At the vdW-DF2 level, substitutional Pb on the Ca site in CaCu$_3$Se$_3$ [R$\bar{3}$] (substituted fraction x = 1/4) (remark: doubtful: it includes the strain energy of another functional's geometry) shows a substitution energy of 3.3 eV.
At the r2SCAN level, substitutional Re on the Mn site in MnPdCu$_4$ [F$\bar{4}$3m] (substituted fraction x = 1/4) shows a substitution energy of 2.0 eV.
According to TM, Zr substituting for Ca in CaFeCoC2 [I-4m2] (1 in 5) (remark: doubtful: it includes the strain energy of another functional's geometry) has a substitution energy of 0.2 eV.
At the BEEF-vdW level, substitutional Pb on the Al site (10-fold site) in LaMn$_4$Al$_8$ [C2/m] (substituted fraction x = 1/16) (remark: not the ground state; doubtful: it includes the strain energy of another functional's geometry) shows a substitution energy of 1.8 eV.
According to PBEsol, substitutional Si on the Tl site (6-fold site) in Nb$_2$Tl$_5$S$_4$Cl$_9$ [Immm] (substituted fraction x = 1/10) has a substitution energy of 2.8 eV.
At the PBEsol level, Al substituting for Pt in YbPtBi [F-43m] (1 in 16) (remark: doubtful) shows a substitution energy of 1.4 eV.
According to SCAN, substitutional Cd on the Ga site in GaAl$_3$As$_2$Sb$_2$ [P3m1] (substituted fraction x = 1/4) (remark: doubtful: it includes the strain energy of another functional's geometry) has a substitution energy of 0.5 eV.
At the PET-OMat-S (machine-learned potential) level, Li substituting for Cu in 2H-YCuO2 [P63/mmc] (1 in 8) shows a substitution energy of -2.0 eV.
According to r2SCAN, W substituting for Fe (site 2 of 2) in FeSi2 [Cmce] (1 in 8) has a substitution energy of 1.9 eV.
According to PET-OMat-S (machine-learned potential), substitutional Si on the Al site (7-fold site) in LaAl$_3$Ge$_2$ [P6$_3$/mmc] (substituted fraction x = 1/18) has a substitution energy of 0.4 eV.
At the optB86b-vdW level, Nb substituting for Zr in PbZrO3 [Imma] (1 in 6) (remark: doubtful: it includes the strain energy of another functional's geometry) shows a substitution energy of 3.3 eV.
According to LDA, substitutional Cd on the Ga site in BaSbGaS$_4$ [P2$_1$/m] (substituted fraction x = 1/4) (remark: doubtful: it includes the strain energy of another functional's geometry) has a substitution energy of 1.9 eV.
At the LDA level, substitutional Sn on the Sb site (8-fold site) in CuZr$_2$Sb$_3$ [P$\bar{4}$m2] (substituted fraction x = 1/12) shows a substitution energy of 0.7 eV.
According to r2SCAN+SOC, substitutional Ti on the W site in WAl$_{12}$ [Im$\bar{3}$] (substituted fraction x = 1/4) has a substitution energy of 0.3 eV.
At the vdW-DF-cx level, substitutional Ag on the Zn site (9-fold site) in Ba$_2$Zn$_2$Al [C2/m] (substituted fraction x = 1/12) (remark: doubtful: it includes the strain energy of another functional's geometry) shows a substitution energy of -0.3 eV.
According to PET-MAD-S 1.6 (machine-learned potential), substitutional Pb on the In site (site 3 of 4) in In$_4$Ga$_3$As$_7$ [Cm] (substituted fraction x = 1/12) has a substitution energy of 1.1 eV.
According to vdW-DF-C09, substitutional Bi on the Te site (next to 1 Al) in LaAlTe$_2$ [Pm] (substituted fraction x = 1/12) (remark: doubtful: it includes the strain energy of another functional's geometry) has a substitution energy of 1.7 eV.
According to r2SCAN+rVV10, substitutional La on the W site in β-tungsten disilicide (substituted fraction x = 1/9) has a substitution energy of 4.3 eV.
According to PET-OMat-S (machine-learned potential), substitutional Ni on the Pt site (next to 8 Pt and 4 Sc) in ScPt$_5$Pd$_2$ [C2/m] (substituted fraction x = 1/20) has a substitution energy of 0.5 eV.
At the PBEsol+D3(BJ) level, Cd substituting for Hg in MgHgSi2P4 [I-4] (1 in 5) (remark: doubtful: it includes the strain energy of another functional's geometry) shows a substitution energy of -0.3 eV.
According to PBEsol, substitutional Na on the Si site in tantalum disilicide [P3$_1$12] (substituted fraction x = 1/18) has a substitution energy of 3.4 eV.
At the PBEsol level, substitutional In on the Tl site in Tl$_2$PdHgCl$_6$ [C2/m] (substituted fraction x = 1/6) shows a substitution energy of 0.5 eV.
According to BEEF-vdW, substitutional In on the Sn site in hexagonal Mn$_3$Sn [P6$_3$/mmc] (substituted fraction x = 1/6) (remark: doubtful: it includes the strain energy of another functional's geometry) has a substitution energy of 0.2 eV.
At the HSE06 level, substitutional As on the Te site (site 4 of 4) in Pb$_4$SnSTe$_4$ [Cm] (substituted fraction x = 1/12) (remark: doubtful: it includes the strain energy of another functional's geometry) shows a substitution energy of 1.1 eV.